Calculations on YSc2S3 in Immm, orthorhombic with r2SCAN yield an unscreened free-carrier plasma energy ħω_p of 5.97 eV, a smallest principal value of unscreened ħω_p of 5.37 eV, a first (lowest) plasmon energy of 2.86 eV, a spectral width of the transmission window above the plasmon of 0.00 eV, a −ε1/ε2 at 633 nm of 2.7 and an opaque-surface solar absorptance α_sol of 27 %.
With r2SCAN, we obtain for Ca2Pd2Zn in C2/c, monoclinic an unscreened free-carrier plasma energy ħω_p of 4.10 eV, a smallest principal value of unscreened ħω_p of 3.45 eV, a first (lowest) plasmon energy of 7.29 eV, a −ε1/ε2 at 633 nm of 0.57, an opaque-surface solar absorptance α_sol of 38 % and a light transmittance τv of a 10 nm layer of 41 %.
Calculations on BaCuBiSb in P4/nmm with r2SCAN+rVV10 yield an unscreened free-carrier plasma energy ħω_p of 5.20 eV, a smallest principal value of unscreened ħω_p of 1.16 eV, a first (lowest) plasmon energy of 11.84 eV, an opaque-surface solar absorptance α_sol of 44 %, a light transmittance τv of a 10 nm layer of 60 % and a hyperbolic window width of 0.83 eV.
With r2SCAN, we obtain for ScPd6Sn2 in C2/m, monoclinic an unscreened free-carrier plasma energy ħω_p of 4.46 eV, a smallest principal value of unscreened ħω_p of 3.71 eV, a −ε1/ε2 at 633 nm of 0.31, an opaque-surface solar absorptance α_sol of 39 %, a light transmittance τv of a 10 nm layer of 31 % and a hyperbolic window width of 0.00 eV.
Calculations on ZrTaMn4 in R3m, rhombohedral with r2SCAN yield an unscreened free-carrier plasma energy ħω_p of 3.05 eV, a smallest principal value of unscreened ħω_p of 2.89 eV, a first (lowest) plasmon energy of 8.77 eV, an opaque-surface solar absorptance α_sol of 43 %, a light transmittance τv of a 10 nm layer of 19 % and a hyperbolic window width of 0.00 eV.
With r2SCAN, we obtain for V2WMoC3 in Cm, monoclinic an unscreened free-carrier plasma energy ħω_p of 4.22 eV, a smallest principal value of unscreened ħω_p of 3.50 eV, an opaque-surface solar absorptance α_sol of 40 %, a light transmittance τv of a 10 nm layer of 21 %, a hyperbolic window width of 0.00 eV and an avg. Im ε_inter for λ from 800 to 2500 nm of 47.
Calculations on RuRh6Pt5 in Immm with r2SCAN yield an unscreened free-carrier plasma energy ħω_p of 6.03 eV, a smallest principal value of unscreened ħω_p of 5.86 eV, a −ε1/ε2 at 633 nm of 1.1, an opaque-surface solar absorptance α_sol of 17 %, a light transmittance τv of a 10 nm layer of 12 % and a hyperbolic window width of 0.00 eV.
With r2SCAN, we obtain for Zr3Ru2Ir in P4/mmm an unscreened free-carrier plasma energy ħω_p of 4.63 eV, a smallest principal value of unscreened ħω_p of 4.11 eV, a first (lowest) plasmon energy of 11.70 eV, an opaque-surface solar absorptance α_sol of 43 %, a light transmittance τv of a 10 nm layer of 27 % and a hyperbolic window width of 0.00 eV.
Calculations on ScCoNi2C in P4/mmm with r2SCAN yield an unscreened free-carrier plasma energy ħω_p of 2.94 eV, a first (lowest) plasmon energy of 10.63 eV, an opaque-surface solar absorptance α_sol of 52 %, a light transmittance τv of a 10 nm layer of 30 %, a hyperbolic window width of 0.00 eV and an avg. Im ε_inter for λ from 800 to 2500 nm of 22.
With r2SCAN+rVV10, we obtain for TaMoTe4 in Pmn21, orthorhombic an unscreened free-carrier plasma energy ħω_p of 2.27 eV, a smallest principal value of unscreened ħω_p of 1.29 eV, a first (lowest) plasmon energy of 18.92 eV, an opaque-surface solar absorptance α_sol of 58 %, a light transmittance τv of a 10 nm layer of 39 % and a hyperbolic window width of 0.00 eV.
With r2SCAN, we obtain for U2Mn2C3 in C2/m, monoclinic an unscreened free-carrier plasma energy ħω_p of 1.60 eV, a smallest principal value of unscreened ħω_p of 0.97 eV, a first (lowest) plasmon energy of 17.03 eV, a −ε1/ε2 at 633 nm of 0.01, an opaque-surface solar absorptance α_sol of 41 % and a light transmittance τv of a 10 nm layer of 20 %.
Calculations on Hf2Co2Al in Immm, orthorhombic with r2SCAN yield an unscreened free-carrier plasma energy ħω_p of 3.67 eV, a smallest principal value of unscreened ħω_p of 2.56 eV, a first (lowest) plasmon energy of 17.58 eV, a −ε1/ε2 at 633 nm of 0.01, an opaque-surface solar absorptance α_sol of 42 % and a light transmittance τv of a 10 nm layer of 22 %.